Simulation summary

At the vdW-DF level, substitutional Fe on the Zn site (FeZn) (site 3 of 4) in Zn2MgO3 (Amm2, orthorhombic) (1 in every 8 substituted) shows a total magnetization of the cell of 4.062 Bohr magnetons and a highest spin magnetic moment among all atomic sites of 3.571 Bohr magnetons. At the HSE06 hybrid DFT level, the (110) surface of Ti4VGa5 (P4/mmm) (3.9 Å film) shows an electronic DOS in a window of about ±0.2 eV centered on the Fermi energy of 0.174 states/eV per atom, a spin polarisation near the Fermi level of 36.06 % and a highest spin magnetic moment among all atomic sites of 2.389 Bohr magnetons. At the rev-vdW-DF2 level, MgTi5Ni6 (C2/m) shows an electronic DOS in a window of about ±0.4 eV centered on the Fermi energy of 1.040 states/eV per atom. According to r2SCAN meta-GGA, substitutional P on the As site (PAs) (site 3 of 4) in PdCoAs6 (C2/m, monoclinic) (1 in every 24 substituted) has a unit-cell parameter a of 11.83 Å, a cell parameter along the b axis of 8.416 Å, a c-axis length of 8.436 Å, a mean distance between the dopant and its 4 nearest neighbours of 2.398 Å and an atomic volume change ΔΩ/Ω_0 of -0.702 %. According to DFT (PBEsol), Sn3Mg4 (Immm, orthorhombic) has a volume of 23.0 Å^3/atom. At the r2SCAN meta-GGA level, the (110) facet of GaInSb2 (Pmc21, orthorhombic) (15.4 Å slab) shows a surface energy γ of 0.44 J/m2. According to HSE06 hybrid DFT, AlRuZr (P-62m, hexagonal) has a theoretical energy band gap of 0.00 eV. According to DFT (PBEsol), a neutral Sn monovacancy (VSn) in SnSSe (C2, monoclinic) (36-atom supercell) has a mean outward relaxation of the nearest neighbours around the defect of -0.780 Å and a displacement d_max of the most displaced host atom of 1.103 Å. According to HSE06 hybrid DFT, substitutional As on the P site (AsP) in ximengite (BiPO4) (1 in every 6 substituted) (remark: doubtful: it includes the strain energy of another functional's geometry) has a ΔE_sub of 4.08 eV. According to optB88-vdW, substitutional Ru on the Ni site (RuNi) in O1-NiO2 (P-3m1, trigonal) (1 in every 9 substituted) (remark: doubtful: it includes the strain energy of another functional's geometry) has a ΔE_sub of 0.07 eV. According to r2SCAN meta-GGA, Hf substituting for Ti in TiNiAl5 (R3m) (1 in 4) has a ΔE_sub of 0.35 eV. At the r2SCAN meta-GGA level, substitutional vanadium on the Fe site in cubic perovskite FeBaO3 (1 in every 7 substituted) shows an electronic DOS in a window of about ±0.4 eV centered on the Fermi energy of 0.141 states/eV per atom, a spin polarisation near the Fermi level of 40.52 %, a total magnetization of the cell of 24.99 Bohr magnetons and a highest spin magnetic moment among all atomic sites of 3.491 Bohr magnetons.